Simulation summary

low-density amorphous structure of InGaZnO4 at 5.24 grams per cubic centimetre, O atom (bonded to 2 In and 2 Zn; 2.84 Å from the defect) at interstitial H (charge -1; as H on metal; nearest metals In at 1.8 Å, In at 1.9 Å, Zn at 2.8 Å, Zn at 3.0 Å and Zn at 3.3 Å) by DFT-r2SCAN (remark: such values missed their lab check; a learned potential made the glass; usually not the lowest form at this charge; includes a lasting rearrangement of the glass) -> C_Q(¹⁷O) 2.39 MHz, electric-field-gradient (EFG) asymmetry η 0.09